Computed values

1. CaMg2PBi (P3m1), (11-20) surface, 6.7 Å film: HISS computed Eg (direct) 1.399 eV
2. AgBaLaS3 (P2_1/m, monoclinic), neutral S-on-Ag antisite (S_Ag), 24-atom cell, from the pure elements: PET-OMat-S (machine-learned potential) E_form 1.21 eV
3. hexagonal La2O2S (P-3m1), under +3% of biaxial strain in the (0001) plane: LDA (VWN) computed max. energy gap near EF 2.928 eV, computed E_gap (HOMO-LUMO) 2.928 eV
4. CHf3N2Nb (I4mm, tetragonal), O-on-C substitution (O_C), 1 in 5: SCAN+rVV10 (remark: doubtful: it includes the strain energy of another functional's geometry) substitutional energy -2.82 eV
5. 2H-NbSe2 (P6_3/mmc, hexagonal), Fe-on-Nb substitution (Fe_Nb), 1 in 8: r2SCAN+rVV10 (remark: doubtful: the cells may be in different spin or electronic states, so their differences needn't come from the stated change) DOS within ~0.4 eV of EF 0.326 states/eV per atom
6. CuGe2SrZn (P4/nmm, tetragonal): MACE-MPA-0 (machine-learned potential) lowest zone-center optical phonon frequency (negative if imaginary) 28.12 cm^-1
7. Ge2PdZr2 (P4/mbm, tetragonal): SevenNet-l3i5 (machine-learned potential) formation enthalpy -0.80 eV per atom
8. Al2GeTe(110) (I-42d, tetragonal), 14.8 Å film: HSE06 hybrid DFT surface energy per unit area 0.65 J/m2